{"formula": "Nb2Mo2AgCu3", "sg": "P4mm", "case": "+0.8% biaxial strain in the (001) plane", "xc": "PBEsol", "electronic density of states near the Fermi level (within about 0.2 eV) [states/eV per atom]": 0.769, "strain energy [meV/atom]": 1.656, "mean in-plane normal stress in the tension-positive convention [GPa]": 2.505}
{"formula": "Co5Cu7", "sg": "No. 65", "xc": "EAM (force field)", "V/N [Å3/atom]": 11.5}
{"formula": "C6H9BrN2S2", "sg": "C2/c", "xc": "r2SCAN+rVV10", "remark": "doubtful: it includes the strain energy of another functional's geometry", "ΔHf [eV atom⁻¹]": -0.10}
{"formula": "RhPtAgAl", "sg": "F-43m", "xc": "LDA", "V/N [Å3/atom]": 14.5}